First-principles data

Compound  System  Method  Remark  Result
amorphous InGaZnO4 (cooled at 3 K/ps)  O atom (of those within 4 Å) whose 1s level changes most at an O vacancy (charge +2)  r2SCAN ΔSCF  not checked against measurements; a learned potential made the glass; some sites aren't minima in HSE06; some sites include a lasting rearrangement of the glass  site-to-site variation (1σ) in the O 1s core-level shift across 28 sites 0.34 eV
a-InGaZnO (In:Ga:Zn = 2:1:2)  hydroxyl's O at an O vacancy holding two H (charge +2)  LAK ΔSCF on r2SCAN geometries  a learned potential made the glass; some sites aren't minima in HSE06  site-to-site variation (1σ) in the O 1s core-level shift across 4 sites 0.31 eV
a-InGaZnO (In:Ga:Zn = 3:2:1)  O atom (of those within 4 Å) whose 1s level changes most at an O vacancy holding one H (charge -1; with two electrons trapped on metals)  HSE06 ΔSCF on r2SCAN geometries  not checked against measurements; a learned potential made the glass; most sites may ionize in a larger cell; some sites include a lasting rearrangement of the glass; most sites are probably less stable than at charge +1  site-to-site variation (1σ) in the O 1s core-level shift across 6 sites 0.37 eV